DFT results

Crystal	Space group	System	Theory	Remark	Result
amorphous indium gallium oxide with an atomic In:Ga ratio of 3:1	-	H atom (neighbours Ga at 1.69 Å (which has 3 O), In at 1.99 Å (5 O); nearest O at 2.73 and 2.76 Å) at an O vacancy holding one H (charge +1; as H on metal; the missing O was bonded to 2 In and 2 Ga; nearest metals Ga at 2.0 Å, In at 2.1 Å, Ga at 2.3 Å, In at 2.7 Å and Ga at 3.3 Å)	HSE06 on r²SCAN geometries	such values missed their lab check, which had only other elements; a learned potential made the glass	quadrupolar coupling C_Q(²H) 0.069 MHz; quadrupolar asymmetry parameter η$_{Q}$ 0.23
amorphous InGaZnO4	-	Zn atom (bonded to 4 O at 1.92 to 2.07 Å), defect-free, quenched sample 3	LAK on r²SCAN geometries	such values missed their lab check; a learned potential made the glass	C_Q (e²qQ/h) of ⁶⁷Zn -14.6 MHz
Al-doped ZnO (P63mc, 2.08% of Zn sites substituted, 8.8×10²⁰ cm⁻³)	-	periodically repeated neutral dopants, lattice constants fixed at the undoped r2SCAN values, no SOC	LAK on r²SCAN geometries	the same calculation in HSE06 missed its lab check	theoretical dopant-induced band-gap change ΔE$_{g}$ between host-derived band edges 0.004 eV
GeH$_{3}$–SiH$_{3}$ + H2O (aqueous Ge–Si cleavage, SiGe cluster model)	-	3 additional explicit water molecules, pure water, direct pathway without an adduct	ωB97M-V/SMD//B3LYP-D4	this method missed its lab check	electronic energy of the entrance-channel complex relative to the separated-reactant asymptote -17.0 kJ/mol; electronic energy of the first transition state relative to the separated reactants (Ge-O forms and Ge-Si breaks) 163.2 kJ/mol; electronic energy ΔE of the intermediate (scissile bond broken, incoming group attached to the center) with respect to the free reactants 147.9 kJ/mol; E$_{el}$(TS2, 2 H transfers) − E$_{el}$(separated reactants) 160.1 kJ/mol; electronic energy of the post-reaction complex with respect to the separated reactants -13.1 kJ/mol
(101) face of alpha-cristobalite SiO$_{2}$ carrying 4.9 hydroxyls per square nanometre as single silanols	-	surface O atom (bonded to Si, and to Mo of the adsorbate; 0.1 Å above the adsorbate-free surface's top heavy atom) beside the adsorbed product of the step O-MoOCl3* + H2O → O-MoCl3(OH)2* (earlier: MoOCl4 binds at O-H and loses Cl as HCl), at a coverage of 0.61/nm²	PBEsol ΔSCF on r²SCAN+rVV10 geometries	its lab check passed, but had no case like this; the product may have lower forms	O 1s core-level binding energy (CLBE, from the surface's pre-adsorption vacuum level, aligned to one measured peak) 537.71 eV; ΔBE(O 1s) vs. the substrate peak -0.23 eV
β-Si3N4	P63/m	P on Si's site, charge -1, P relaxed off the site, like an interstitial beside a vacancy, no free-carrier scattering, 1e20 defects/cm³	PBEsol (partly with r²SCAN force constants) + T-matrix and Boltzmann transport	the same calculation in r2SCAN missed its lab check on dopants that give free carriers; this method makes the pure crystal's conductivity far too high	average mass-only phonon-defect scattering rate at 2 THz 0.0017 ns⁻¹; average mass-only phonon-defect scattering rate at 3 THz 0.011 ns⁻¹; average mass-only phonon-defect scattering rate at 4 THz 0.026 ns⁻¹; average mass-only phonon-defect scattering rate at 6 THz 0.21 ns⁻¹; average mass-only phonon-defect scattering rate at 8 THz 0.62 ns⁻¹; average mass-only phonon-defect scattering rate at 12 THz 0.85 ns⁻¹
MgO	-	In$_{\mathrm{Mg}}$ defect, 1E20 defects/cc, defect charge +1, free-carrier scattering off	PBEsol (partly with r²SCAN force constants) + T-matrix and Boltzmann transport	the same calculation in r2SCAN missed its lab check on dopants that give free carriers; the defect's scattering is probably a little low	κ$_{L}$ (300 K, defect IFC perturbation only) 49.8 W/(m K)
gas-phase dissociative ionization e⁻ + ZnCl(dmae) → Zn(dmae) + Cl⁺ + 2 e⁻	-	dmae: 2-dimethylaminoethoxo	B2GP-PLYP-D3(BJ)//ωB97X-D3(BJ)	not checked against measurements	thermochemical threshold at 0 K 17.55 eV